Simulation summary

With PBEsol on r2SCAN geometries, we obtain for one impact of a neutral 25 eV Ar atom on clean Si(100)-p(2×2) asymmetric-dimer surface after addition of 8.5 F/nm² (normal incidence aimed 0.78 Å from F and 0.24 Å from Si, these being 1.4 Å above and 0.1 Å below the top respectively, slab at 0 K, at F_max on the projectile) (remark: not checked against measurements; one trajectory, not a mean) a potential energy relative to the slab at rest and the projectile at infinity of 6.98 eV. With PBEsol on r2SCAN geometries, we obtain for one impact of a neutral 25 eV Ar atom on hydroxylated monoclinic HfO2(-111), with 2.3 terminal OH and 2.3 bridging OH per nm², after adding 6.1 HF per nm² (normally incident, aim offset 0.1 Å from the highest Hf atom, line passing H (0.9 Å above the top) at 1.56 Å and H (0.8 Å above the top) at 1.62 Å, slab 0 K, at peak projectile force) (remark: not checked against measurements; one trajectory, not a mean) a potential energy relative to the slab at rest and the projectile at infinity of 8.77 eV. Calculations on one impact of a neutral 35 eV Ar atom on Si0.5Ge0.5(100)-(2×1), with one Cl on each dimer atom (incident along the normal, aimed at a point 0.1 Å from the middle of the widest gap between the top atoms, on a line that passes 1.85 Å from Ge 1.2 Å below the top and 0.23 Å from Ge 2.5 Å below the top, slab at 0 K, at the moment of the greatest force on the projectile) with PBEsol on r2SCAN geometries (remark: not checked against measurements; one trajectory, not a mean) yield a potential energy relative to the slab at rest and the projectile at infinity of 23.04 eV. Calculations on one impact of a neutral 25 eV Ar atom on α-quartz SiO2(0001) with 9.7 geminal silanols per nm² plus 2.8 HF per nm² (incident along the normal, aimed at a point 0.1 Å from the highest Si atom, on a line that passes 1.57 Å from H 1.6 Å above the top and 1.78 Å from O 1.6 Å above the top, slab at 0 K, at the moment of the greatest force on the projectile) with PBEsol on r2SCAN geometries (remark: not checked against measurements; one trajectory, not a mean) yield a potential energy relative to the slab at rest and the projectile at infinity of 8.97 eV.